Simulation summary

V_O near the GeO2/Ge(001) interface, 4.9 Å from interface 2 in a-GeO2, coordinated by 2 Ge
functional: TASK
remark: one site in one model; the same calculation in HSE06 missed its lab check
transition level above valence band of Ge (0/-2): 0.56 eV